Sc2Ge2Te5 in P-3m1, trigonal
functional: HSE06
calculated band gap: 1.03 eV

Au3AgSb in P2/m
functional: PBEsol
mass per unit volume: 13.49 g/cc
mean nearest-neighbour distance: 2.756 Å
length of lattice vector a: 5.762 Å
unit-cell parameter b: 4.734 Å
c: 7.406 Å
β (conventional cell): 90.08 deg

wurtzite indium nitride in P6_3mc, hexagonal, biaxial ε_∥ = +3%, (0001) plane
functional: r2SCAN
total energy per atom referenced to zero strain: 20.93 meV atom⁻¹
mean biaxial stress (tension positive): 7.048 GPa

B3 hafnium nitride
functional: PET-OMat-S (machine-learned potential)
ΔH_f: -1.53 eV atom⁻¹
observed: HfN (B1, Fm-3m): formation enthalpy -88.2 kcal/mol (298 K)

GeC in P3m1, -1.5% biaxial strain in the (0001) plane
functional: r2SCAN
static dielectric constant ε_0: 10.4

ordered Ga0.75Al0.125In0.125P in Pm, monoclinic, [010] axis strained uniaxially by +0.8%
functional: PBE
m_h* (harmonic average over directions): 0.215 m_e
total energy per atom referenced to zero strain: 0.558 meV atom⁻¹
longitudinal stress in uniaxial tension (+) or compression (−): 0.972 GPa

scandium niobate in Cmmm, orthorhombic
functional: LAK
m_h* (harmonic average over directions): 2.155 m_e

TiSi2O6 in C222, -0.8% uniaxial strain along [010]
functional: LDA
total energy per atom referenced to zero strain: 0.244 meV atom⁻¹
longitudinal stress in uniaxial tension (+) or compression (−): -0.620 GPa